According to r²SCAN molecular dynamics, the recoil ejection of Hf(OH) from the surface of amorphous HfO₂, OH-terminated at 6.7 per nm² (single trajectory, 21.96 eV kick to the whole Hf(OH) group along the outward normal (5 Hf-O surface bonds, Hf 3.64 Å below the topmost atom), 1.19 nm² cell at 0 K, fragment taken as the kicked atoms with the ligands they carried, less any lost on the way) (remark: may be off, as the trajectory didn't conserve energy well; a learned potential made the glass) has a m_sph of the departing fragment at t = 102.57 fs of 0.00 μB, a m_sph of the departing fragment at t = 124.96 fs of 0.00 μB, a m_sph of the departing fragment at t = 147.2 fs of 0.00 μB, a m_sph of the departing fragment at t = 171.47 fs of 0.00 μB, a m_sph of the departing fragment at t = 198.63 fs of 0.00 μB and a m_sph of the departing fragment at t = 227.11 fs of 0.00 μB.

At the r²SCAN molecular dynamics level, the recoil ejection of AlF2 from the surface of reconstructed amorphous Al₂O₃ with OH, plus 1.8 HF per nm² (single trajectory, 18.77 eV kick to the whole AlF₂ group along the outward normal (2 Al-O surface bonds, Al 1.68 Å below the topmost atom), 1.11 nm² cell at 0 K, fragment taken as the kicked atoms with the ligands they carried, less any lost on the way) (remark: may be off, as the trajectory didn't conserve energy well; a learned potential made the glass) shows a m_sph of the departing fragment at t = 7.25 fs of 0.00 μB, a m_sph of the departing fragment at t = 14.61 fs of 0.00 μB, a m_sph of the departing fragment at t = 22.21 fs of 0.00 μB, a m_sph of the departing fragment at t = 30.25 fs of 0.00 μB, a m_sph of the departing fragment at t = 40.46 fs of 0.00 μB and a m_sph of the departing fragment at t = 50.96 fs of 0.00 μB.